{"compound": "the aqueous cleavage of the Si-N bond of Si(NHSiH3)3-NH2 (a cluster model of silicon nitride) by HF2⁻", "system": "3 further explicit waters, etchant at 1 mol/L, associative path", "method": "r2SCAN-D4/SMD//B3LYP-D4", "remark": "this method missed its lab check; ωB97M-V's Si-N barriers are far below those from measured etch rates", "Gibbs free energy barrier at 25 °C (largest rise from the reactants or any preceding minimum) [kJ mol⁻¹]": 29.9, "log10 of the per-bond transition state theory rate in s⁻¹ at 25 °C in 1 M etchant": 7.6}
{"compound": "Mo(110)-(2×1)-O (0.5 ML, threefold hollow sites)", "system": "reaction BuSH → SBu* + H* (by S-H scission, on the surface's metal atoms; BuSH = butanethiol), 1.12 nm² supercell", "method": "optB88-vdW//r2SCAN+rVV10", "remark": "r2SCAN+rVV10 missed its lab check on barriers", "barrier height measured from the adsorbed state [eV]": 0.43, "apparent activation energy relative to the separated reactants [eV]": -0.97}
{"compound": "clean TiN(100)", "system": "reaction Mo(NtBu)2(NMe2)2 → Mo(NtBu)2(NMe2)* + NMe2* (Mo(NtBu)2(NMe2)2 = bis(tert-butylimido)bis(dimethylamido)molybdenum) at a full inhibitor layer of bis(dimethylamino)dimethylsilane (bound by SiMe2(NMe2)2 → SiC4H12N* + C2H6N*; 1.1 per nm²), 1.78 nm² supercell", "method": "r2SCAN+rVV10", "atoms-in-molecules (AIM) charge of the reacting Ti atom at the transition state [e]": 1.96, "atoms-in-molecules (AIM) charge of the reacting Mo atom at the transition state [e]": 2.00, "atoms-in-molecules (AIM) charge of the reacting N atom at the transition state [e]": -1.15}
{"compound": "(110) twin grain boundary in MnP-type NiSi decorated with interstitial C atoms", "system": "GB solute coverage = 1.47 atoms nm⁻²", "method": "RPBE", "remark": "not checked against measurements", "segregation energy relative to the equivalent site in bulk NiSi (negative if bound), most stable site [eV]": -0.67}
{"compound": "a-In–Ga–Zn–O with cation ratio In:Ga:Zn = 5:1:6", "system": "O atom (bonded to 1 In and 3 Zn; 3.89 Å from the defect) at an O vacancy (charge +2; the missing O was bonded to 2 In and 2 Zn; nearest metals In at 2.5 Å, Zn at 2.6 Å, Zn at 2.6 Å, Zn at 2.6 Å and In at 2.7 Å)", "method": "r2SCAN", "remark": "such values missed their lab check; a learned potential made the glass", "¹⁷O quadrupolar coupling constant C_Q [MHz]": 2.53, "quadrupolar asymmetry": 0.46}
{"compound": "hydroxylated monoclinic HfO2(-111) with 2.3 terminal and 2.3 bridging OH/nm²", "system": "reaction O-H* + O-HfI3* → (O)2HfI2* + HI (later ligand exchange; following O-H* + HfI4 → O-HfI3* + HI; the grafted Hf is bonded to two O and one OH of the surface), 1.31 nm² surface cell", "method": "r2SCAN+rVV10", "remark": "not checked against measurements", "reaction energy to the separated products [eV]": 1.94, "best-site reaction energy, products separated [eV]": 1.83, "surface reaction energy excluding product desorption [eV]": 1.09, "E_des (product) [eV]": 0.85}
{"compound": "O vacancy near the interface of HfO2/SiO2 on the Si(001) substrate", "system": "0.9 Å into the amorphous SiO2 from interface 4, the lower (001) face of Si against SiO2, at a site bonded to 2 Si, Fermi level at the VBM of Si, against O2 molecules", "method": "r2SCAN", "remark": "one site in one model; not converged with the cell's size; not checked against measurements", "ΔEf, charge state +2 [eV]": 6.49}
{"compound": "an interstitial O2 molecule in amorphous InGaZnO4", "system": "at a site beside a void where it rests at charge 0 as a triplet O2 molecule, with O bonded to no metal, and O bonded to no metal", "method": "r2SCAN", "remark": "a learned potential made the glass; not checked against measurements, and a related check on crystals missed; one site in one model; includes a lasting rearrangement of the glass", "(0/2-) defect level below the bottom of the conduction band [eV]": 0.43, "(0/1-) defect level below the bottom of the conduction band [eV]": 0.75}
{"compound": "reaction [TaO(OH)3(H2O)2] + CH2O2 ⇌ [Ta(CHO2)(OH)4(H2O)] + H2O in aqueous solution", "system": "ligand, in any protonation state: formate", "method": "r2SCAN-D4/SMD//B3LYP-D4 with 12 explicit outer waters", "remark": "not checked against measurements, and ωB97M-V/SMD's mean absolute error on binding constants is 1.8 log units", "log_10 K (25 °C)": 4.0}
{"compound": "aqueous [Ce(HPO4)(H2O)8]⁺", "system": "tricapped trigonal prismatic, doublet, ligand bound by 1 phosphoryl O, protonated at phosphoryl O; ligand, in any protonation state: phosphate", "method": "ωB97M-V/SMD//B3LYP-D4 with no outer waters", "orbital energy of the HOMO [eV]": -8.928, "LUMO eigenvalue (state may have diffuse character) [eV]": 0.302, "solvation free energy (continuum model) [kJ mol⁻¹]": -563.8, "electric dipole moment with respect to the center of mass [D]": 28.54}
{"compound": "bare (0001) face of ruthenium", "system": "reaction Ru(chd)(CO)3 → C9H7O3Ru* + H* (by C-H scission; Ru(chd)(CO)3 = tricarbonyl(1,3-cyclohexadiene)ruthenium) at a full inhibitor layer of bis(dimethylamino)dimethylsilane (bound by SiMe2(NMe2)2 → SiC6H17N2* + ½ H2; 1.9 per nm²), 1.57 nm² supercell", "method": "rev-vdW-DF2//r2SCAN+rVV10", "remark": "not checked against measurements; no path to this product was searched; the inhibitors move aside, over an unknown barrier", "final-state energy with products adsorbed, relative to reactants at infinite separation [eV]": -1.95}
{"compound": "the gas-phase dissociative electron attachment e⁻ + BH(NHMe)2 → B(NHMe)2⁻ + H", "method": "PBE0-D3(BJ)//ωB97X-D3(BJ)", "remark": "not checked against measurements", "Eth (thermochemical, 0 K) [eV]": 4.37}
{"compound": "α-AlF3", "system": "Ru_{i}", "method": "HSE06", "remark": "a lower state may be missing; less sure for a partly filled d or f shell; the host's gap may be too narrow; the guest may have taken a host atom's site; this method missed its lab check", "(3+/2+) defect level above the top of the valence band [eV]": 3.56, "(3+/2+) defect level below the bottom of the conduction band [eV]": 6.97}
{"compound": "clean Si(001)-(2×1) with one top-layer Ge neighbour that is not bonded to the reaction site, at the nearest like site", "system": "reaction PH3(g) → PH2* + H* (dissociative adsorption) at the two atoms of one dimer (bare Si and bare Si), 2.36 nm² surface cell", "method": "RPBE//r2SCAN+rVV10", "remark": "r2SCAN+rVV10 missed its lab check on barriers", "TS energy vs. separated reactants [eV]": -0.02, "reverse activation barrier Ea(rev) [eV]": 1.70}
{"compound": "gas-phase dissociation TiCl(OMe)3 → TiCl(OMe)2 + OCH3", "method": "r2SCAN-D4//ωB97X-D3(BJ)", "remark": "not checked against measurements", "D_0 [eV]": 4.09}
{"compound": "gas-phase dissociation EtCOOH → CH3CH2CO2 + H", "system": "parent molecule: propionic acid", "method": "r2SCAN-D4//ωB97X-D3(BJ)", "remark": "not checked against measurements", "D_0 [eV]": 4.27}
{"compound": "formation of Al(N(CH3)2)3Br* and TiBr3* from Al(N(CH3)2)3* and TiBr4* on the Al termination of γ-TiAl(110)", "method": "r2SCAN+rVV10//rev-vdW-DF2", "remark": "this method puts whole depositions too far uphill; the energy of spin polarization is rev-vdW-DF2's; the slab's lower magnetic state isn't used", "ΔE of reaction with adsorbates at infinite separation [eV]": 0.32}
{"compound": "the gas-phase reaction MoO2(acac)2 → MoO2(acac) + acac", "system": "acac: acetylacetonate", "method": "PBE0-D3(BJ)", "remark": "not checked against measurements", "enthalpy of reaction at 298 K [kJ mol⁻¹]": 296.6, "ΔS_reaction (T = 298 K, P = 1 bar) [J/(mol K)]": 220}
{"compound": "gas-phase electron-impact dissociative ionization e + B2Cl4 → BCl2⁺ + BCl2 + 2e", "system": "parent molecule: diboron tetrachloride", "method": "PBE0-D3(BJ)//ωB97X-D3(BJ)", "remark": "not checked against measurements", "Eth (thermochemical, 0 K) [eV]": 11.62}
{"compound": "amorphous In-Ga-Zn oxide (In:Ga:Zn = 1:3:6)", "system": "O atom (neighbours Ga at 1.94 Å (which has 5 O), Zn at 1.95 Å (3 O), Zn at 2.05 Å (5 O), In at 2.23 Å (6 O); 3.09 Å from the defect) at an O vacancy (charge +1; the missing O was bonded to 1 Ga and 3 Zn; nearest metals Zn at 1.8 Å, Zn at 2.1 Å, Zn at 2.3 Å, Ga at 2.7 Å and Zn at 2.9 Å)", "method": "LAK on r2SCAN geometries", "remark": "a learned potential made the glass; this form is never the stable one in HSE06", "s contribution to the local spin moment in the PAW sphere [electrons]": 0.004, "p component of the local spin magnetization in the PAW sphere [electrons]": 0.048}
{"compound": "pair of neutral S and V atoms in vacuum", "system": "lowest electronic state found, relative to the separated-atom limit", "method": "scalar-relativistic ωB97M-V", "remark": "not checked against measurements", "pair interaction energy at an interatomic distance of 0.2 Å [eV]": 7156.0, "pair interaction energy at an interatomic distance of 0.25 Å [eV]": 4595.6, "pair interaction energy at an interatomic distance of 0.3 Å [eV]": 3044.3, "pair interaction energy at an interatomic distance of 0.35 Å [eV]": 2070.1, "pair interaction energy at an interatomic distance of 0.4 Å [eV]": 1460.0, "pair interaction energy at an interatomic distance of 0.45 Å [eV]": 1064.0}
{"compound": "clean GaN(10-10)", "system": "C atom (in CH3; bonded to 3 H, and to Ga of the surface) of reacted InMe3 (split into CH3In (on Ga and N), CH3 (on N) and CH3 (on Ga)), adsorption density 1.01 nm⁻²", "method": "r2SCAN+rVV10", "remark": "other products may be lower", "carbon–hydrogen bond length [Å]": 1.09, "carbon–gallium bond distance to the surface [Å]": 1.98, "z coordinate relative to the highest non-hydrogen atom of the slab without adsorbate [Å]": 2.0}
{"compound": "BN", "space_group": "F-43m", "system": "F on N's site, charge +1, 1 unpaired electron, no free-carrier scattering, 1e20 defects/cm³", "method": "r2SCAN + T-matrix and Boltzmann transport", "remark": "this method missed its lab check on dopants that give free carriers; leaves out scattering by the defect's spin or reorientation; rough, as an atom is too loosely held to be harmonic", "lattice thermal conductivity at 300 K with defect scattering from the mass difference only [W/(m·K)]": 764}
{"compound": "AlZr", "space_group": "Cmcm", "system": "V_{Zr}", "method": "PBEsol", "remark": "the same calculation in r2SCAN missed its lab check on diffusion in compounds; its lowest form is Al vacancy plus Al on Zr's site", "activation energy for migration along [001] [eV]": 1.66, "Q∥c (formation plus migration), stoichiometric crystal at 300 °C [eV]": 4.42, "migration barrier along the c axis relative to the lowest metastable state on the path [eV]": 1.45}
{"compound": "a-In–Ga–Zn–O with cation ratio In:Ga:Zn = 1:2:1", "system": "O atom (bonded to 1 In, 1 Ga and 1 Zn; 1.69 Å from the defect) at interstitial H (charge -1; as a hydroxyl; nearest metals Zn at 2.3 Å, Zn at 2.4 Å, Ga at 2.5 Å, In at 2.7 Å and In at 3.0 Å)", "method": "r2SCAN", "remark": "not checked against measurements; a learned potential made the glass; metals trap two of the electrons, and in HSE06 such forms are almost never as stable as charge +1; without the cell's charged background, about 0.2 eV higher per unit of positive charge; with the core hole its sign may differ", "initial-state O 1s core-level binding energy shift relative to the O average in the defect-free film [eV]": -0.19, "ΔEB(O 1s, initial state) with respect to the same site in the defect-free cell [eV]": 0.19}
{"compound": "single Cu adatom on Cu(100) with 25% of the surface-layer atoms replaced by Sn", "method": "r2SCAN+rVV10", "remark": "this method missed its lab check on metal adatoms; the adatom is partly embedded, or the surface buckles under it; the added element's arrangement is assumed", "Ead, free-atom reference (negative for exothermic adsorption) [eV]": -3.164}
{"compound": "sphalerite ZnSe", "system": "Si_{Se}", "method": "DD-RSH-CAM", "remark": "a charge may not be stable", "(4+/3+) defect level above the top of the valence band [eV]": 0.70, "(4+/3+) defect level below the bottom of the conduction band [eV]": 2.39, "(3+/2+) defect level above the top of the valence band [eV]": 0.71, "(3+/2+) defect level below the bottom of the conduction band [eV]": 2.37}
{"compound": "elementary step AlH2(acac)* → AlH2* + acac* over the Rh(111) slab", "system": "acac: acetylacetonate", "method": "RPBE//rev-vdW-DF2", "remark": "this method puts whole depositions too far uphill; a bond is so stretched that an adsorbate may be little more than its pieces", "ΔE of reaction with adsorbates at infinite separation [eV]": 0.54}
{"compound": "AlN(10-10), with one NH2 on each top Al and one H on each top N, after adsorbing 4.3 HF per nm²", "system": "0.93 nm² surface cell", "method": "r2SCAN+rVV10", "mean QTAIM (Bader) atomic charge in the starting surface, surface N subsequently bonded to 1 added H [e]": -1.55, "post-modification mean Bader charge of surface N bound to 1 added H [e]": -1.30}
{"compound": "LaF3 in its bulk form", "space_group": "P-3c1", "system": "etch reaction LaF3(s) + 2 Hacac(g) → LaF(acac)2(g) + 2 HF(g)", "method": "ωB97M-V//r2SCAN+rVV10", "remark": "only r2SCAN+rVV10 has a lab check's verdict", "overall reaction energy per removed atom [eV]": 3.89}
{"compound": "surface reaction CH3C_ads → CH3_ads + C_ads at the Al/Sc-terminated (111) surface of Al3Sc", "method": "rev-vdW-DF2", "remark": "not checked against measurements; an adsorbed atom has sunk below the surface", "ΔE of reaction with adsorbates at infinite separation [eV]": -0.37}
{"compound": "pyridine adsorbed on hydroxylated α-Al2O3(0001), with 15.3 bridging OH per nm²", "system": "adsorbed without dissociation, 0.73/nm²", "method": "RPA+rSE@PBEsol//r2SCAN+rVV10", "remark": "not checked against measurements", "binding energy to the surface (negative if bound) [eV]": -0.56}